1. orthorhombic Pt3In2Sn (No. 63): r2SCAN meta-GGA ħω_p 6.23 eV, RMS Fermi velocity 9.52 ×10⁵ m/s, bulk resistivity × electron mean free path 12.7 ×10⁻¹⁶ Ω m², minimum plasma frequency 5.23 eV, Drude plasma energy (maximum over directions) 6.77 eV, ρλ along the most favorable axis 10.9 ×10⁻¹⁶ Ω m²
2. rhombohedral LaInPO (No. 166): r2SCAN meta-GGA La 5d orbital occupancy per atom 1.4, centre of gravity of the occupied La 5d states with respect to the top of the valence band -3.68 eV, La 4f orbital occupancy per atom 0.2, centre of gravity of the occupied La 4f states with respect to the top of the valence band -2.71 eV, In 5s orbital occupancy per atom 1.1, centre of gravity of the occupied In 5s states with respect to the top of the valence band -5.44 eV
3. V4(P4O13)(PO4)(P2O7) (P-1): r2SCAN+U n-type DOS effective mass 10 mₑ, electron effective density of states (Nc) at room temperature 8.2e+20 cm⁻³, energy of the next same-spin conduction band above the lowest conduction band 0.09 eV, energy offset to the CBM of the other spin channel 1.15 eV, effective mass of a hole (m*_h) 44 mₑ, hole density-of-states effective mass 8.7 mₑ
4. K2BaMo2O8 (R-3m): r2SCAN meta-GGA m_e* 4.00 mₑ
5. orthorhombic GeSF2 (No. 52): r2SCAN+rVV10 mean net atomic charge of Ge from Bader analysis 2.06 e, mean net atomic charge of S from Bader analysis -0.67 e, mean net atomic charge of F from Bader analysis -0.70 e
6. tetragonal LaScZn (No. 129): r2SCAN meta-GGA average atomic basin volume of lanthanum from Bader analysis 29.1 Å^3, average atomic basin volume of scandium from Bader analysis 14.4 Å^3, average atomic basin volume of zinc from Bader analysis 35.1 Å^3
7. monoclinic ZrCu3Ge2 (No. 12): r2SCAN meta-GGA D(E_F) 0.25 per eV per atom
8. Bi2InCrO6 (P21/c): r2SCAN+U magnitude of the Cr spin magnetic moment with spin-orbit coupling 2.45 μB, net spin moment μ_S from a spin-orbit calculation 2.99 μB per formula unit